Simulation summary

- OCH3-terminated α-cristobalite SiO2(101) (4.9 OCH3/nm²), reaction OMe* + HfCl4 → Cl* + HfCl3(OMe), 1.63 nm² surface unit cell, gas-phase pressure of 10 Pa: transition-state theory on r2SCAN+rVV10 (remark: this method missed its lab check on sticking probabilities) Arrhenius E_a of the reaction from the adsorbed state at 250 °C 1.38 eV, log10 of the attempt frequency for reaction from the adsorbed state in s⁻¹ at 250 °C 11.3, log10 of the rate constant from the adsorbed state in s⁻¹ at 250 °C -2.0, log10(k_−1/s⁻¹) for the reverse step at 250 °C 8.9, log10 of the probability of reaction per gas-surface collision at 250 °C -9.8
- Si(110), with one H on each top Si atom, reaction Si-H* + MoO2Cl2 → Si-Cl* + MoHO2Cl, 1.25 nm² cell, gas at 10 Pa: transition-state theory on optB88-vdW//r2SCAN+rVV10 (remark: r2SCAN+rVV10 missed its lab check on sticking probabilities) Arrhenius E_a of the reaction from the adsorbed state at 250 °C 1.29 eV, log10 of the rate constant from the adsorbed state in s⁻¹ at 250 °C -0.5, log10(k_−1/s⁻¹) for the reverse step at 250 °C 3.9, log10 of the probability of reaction per gas-surface collision at 250 °C -13.5
- a-HfO2 slab with 6.7 surface OH per nm², reaction O-H* + InMe3 → O-InMe2* + CH4 (InMe3 = trimethylindium) at a full inhibitor layer of butanethiol (bound by BuSH + OH* → C4H9S* + H2O; 3.3 per nm²), 1.19 nm² surface unit cell, gas-phase pressure of 10 Pa: transition-state theory on ωB97M-V//r2SCAN+rVV10 (remark: not checked against measurements; one patch of a glass that a learned potential made; with estimated vibrations) Arrhenius E_a of the reaction from the adsorbed state at 250 °C 0.86 eV, log10 of the rate constant from the adsorbed state in s⁻¹ at 250 °C 4.9, log10(k_−1/s⁻¹) for the reverse step at 250 °C -8.7, Arrhenius activation energy for product desorption into the gas phase at 250 °C 0.05 eV, decadic logarithm of the rate constant for release of the gaseous product from the surface in s⁻¹ at 250 °C 12.4, log10 of the probability of reaction per gas-surface collision at 250 °C -5.2
- bare Cu(100), reaction [C4H9S]* + HfCl4 → Cl* + [C4H9S]HfCl3 at a full inhibitor layer of butanethiol (bound by BuSH → C4H9S* + ½ H2; 5.9 per nm²), 1.01 nm² cell, gas at 10 Pa: transition-state theory on optB88-vdW//r2SCAN+rVV10 (remark: not checked against measurements; a higher saddle may lie on the way; from a constrained structure, not a true saddle; the true top may be higher; with estimated vibrations) Arrhenius E_a of the reaction from the adsorbed state at 250 °C 2.42 eV, log10 of the rate constant from the adsorbed state in s⁻¹ at 250 °C -10.3, log10 of the probability of reaction per gas-surface collision at 250 °C -23.5
- bare Ru(0001), reaction [C4H11O3Si]H* + HfCp(NMe2)3 → [C4H11O3Si]Hf(C5H5)(NMe2)2* + HNMe2 (HfCp(NMe2)3 = (cyclopentadienyl)tris(dimethylamido)hafnium) at a full inhibitor layer of butyltrihydroxysilane (bound by Si(nBu)(OH)3 → SiC4H11O3* + ½ H2; 5.1 per nm²), 1.57 nm² cell, gas at 10 Pa: transition-state theory on r2SCAN+rVV10 (remark: not checked against measurements; from a constrained structure, not a true saddle; with estimated vibrations) Arrhenius E_a of the reaction from the adsorbed state at 250 °C 3.68 eV, log10 of the attempt frequency for reaction from the adsorbed state in s⁻¹ at 250 °C 8.4, log10 of the rate constant from the adsorbed state in s⁻¹ at 250 °C -27.1, log10 of the probability of reaction per gas-surface collision at 250 °C -40.5
- bare WC(0001), W termination, reaction HfCp(NMe2)3 → C11H22HfN3* + H* (by C-H scission; HfCp(NMe2)3 = (cyclopentadienyl)tris(dimethylamido)hafnium), 0.88 nm² surface unit cell, gas-phase pressure of 10 Pa: transition-state theory on optB88-vdW//r2SCAN+rVV10 (remark: r2SCAN+rVV10 missed its lab check on sticking probabilities; crowded by its periodic images) Arrhenius E_a of the reaction from the adsorbed state at 250 °C 0.47 eV, log10 of the rate constant from the adsorbed state in s⁻¹ at 250 °C 8.5, log10(k_−1/s⁻¹) for the reverse step at 250 °C -4.2, log10 of the probability of reaction per gas-surface collision at 250 °C 0.0
- Ru(chd)(CO)3-dosed a-Al2O3, 7.2 OH/nm², i.e. Ru(chd)(CO)3 → Ru(chd)(CO)2* + CO, reaction Ru(chd)(CO)2* + H2 → Ru(chd)(CO)2(H2) (which leaves the surface), 1.11 nm² surface unit cell, gas-phase pressure of 10 Pa: transition-state theory on r2SCAN+rVV10 (remark: not checked against measurements; one patch of a glass that a learned potential made; the saddle may be that of another motion; the slab has a lower form) Arrhenius E_a of the reaction from the adsorbed state at 250 °C 0.73 eV, log10 of the attempt frequency for reaction from the adsorbed state in s⁻¹ at 250 °C 12.5, log10 of the rate constant from the adsorbed state in s⁻¹ at 250 °C 5.4, log10(k_−1/s⁻¹) for the reverse step at 250 °C 8.3, log10 of the probability of reaction per gas-surface collision at 250 °C -7.6
- amorphous TiO2 surface with an OH density of 4.1 nm⁻² and chemisorbed O-MoH(C5H5)2* formed when MoCp2H2 reacts at O-H* and releases H2, reaction MoH(C5H5)2* + H2 → MoH2(C5H5)2* + H* (with that H on an atom that held the fragment, and then MoC10H12 leaves to the gas), 1.46 nm² surface unit cell, gas-phase pressure of 10 Pa: transition-state theory on r2SCAN+rVV10 (remark: not checked against measurements; an approximate top, which may be no true saddle; one patch of a glass that a learned potential made; with estimated vibrations) Arrhenius E_a of the reaction from the adsorbed state at 250 °C 0.73 eV, log10 of the attempt frequency for reaction from the adsorbed state in s⁻¹ at 250 °C 11.3, log10 of the rate constant from the adsorbed state in s⁻¹ at 250 °C 4.3, log10(k_−1/s⁻¹) for the reverse step at 250 °C 1.4, log10 of the probability of reaction per gas-surface collision at 250 °C -8.1
- Cu2O(100) with 5.6 μ-OH/nm² (a copper native-oxide model) bearing the O-MoOCl3* product of O-H* + MoOCl4 → O-MoOCl3* + HCl, reaction MoOCl3* + H2 → MoHOCl2* + HCl, 1.43 nm² surface unit cell, gas-phase pressure of 10 Pa: transition-state theory on r2SCAN+rVV10 (remark: not checked against measurements; the precursor's own reaction is doubtful) Arrhenius E_a of the reaction from the adsorbed state at 250 °C 1.02 eV, log10 of the attempt frequency for reaction from the adsorbed state in s⁻¹ at 250 °C 9.7, log10 of the rate constant from the adsorbed state in s⁻¹ at 250 °C -0.1, log10(k_−1/s⁻¹) for the reverse step at 250 °C 12.1, Arrhenius activation energy for product desorption into the gas phase at 250 °C 0.29 eV, log10 of the pre-exponential factor for product desorption in s⁻¹ at 250 °C 14.8
- (0001) surface of β-Si3N4 bearing 6.0 Si-H bonds and 6.0 NH groups per square nanometer, reaction Ru(tmm)(CO)3 → Ru(tmm)(CO)2* + CO (Ru(tmm)(CO)3 = tricarbonyl(trimethylenemethane)ruthenium), 1.50 nm² surface unit cell, gas-phase pressure of 10 Pa: transition-state theory on ωB97M-V//r2SCAN+rVV10 (remark: r2SCAN+rVV10 missed its lab check on sticking probabilities; from a constrained structure, not a true saddle; with estimated vibrations) Arrhenius E_a of the reaction from the adsorbed state at 250 °C 1.34 eV, log10 of the rate constant from the adsorbed state in s⁻¹ at 250 °C -1.6, log10 of the probability of reaction per gas-surface collision at 250 °C -13.9
- amorphous MoO3 with 4.1 OH per nm² (a model of molybdenum's native oxide), carrying the product of O-H* + Ru(acac)2(CO)2 → O-Ru(acac)(CO)2* + Hacac, reaction Ru(acac)(CO)2* + H2 → RuH(CO)2* + Hacac, 1.46 nm² cell, gas at 10 Pa: transition-state theory on r2SCAN+rVV10 (remark: not checked against measurements; a lower path may exist; one patch of a glass that a learned potential made; the precursor's own reaction is doubtful) Arrhenius E_a of the reaction from the adsorbed state at 250 °C 1.88 eV, log10 of the attempt frequency for reaction from the adsorbed state in s⁻¹ at 250 °C 11.8, log10 of the rate constant from the adsorbed state in s⁻¹ at 250 °C -6.4, log10(k_−1/s⁻¹) for the reverse step at 250 °C -5.6, log10 of the probability of reaction per gas-surface collision at 250 °C -19.3
- clean W(110) surface, reaction C6H5S* + H2 → PhSH + H* at a full inhibitor layer of benzenethiol (bound by PhSH → C6H5S* + ½ H2; 2.0 per nm²), 1.48 nm² surface unit cell, gas-phase pressure of 10 Pa: transition-state theory on optB88-vdW//r2SCAN+rVV10 (remark: r2SCAN+rVV10 missed its lab check on layers' densities and losses; a lower path may exist; the products lie above the transition state) Arrhenius E_a of the reaction from the adsorbed state at 250 °C 0.96 eV, log10 of the rate constant from the adsorbed state in s⁻¹ at 250 °C 0.8, log10 of the probability of reaction per gas-surface collision at 250 °C -28.8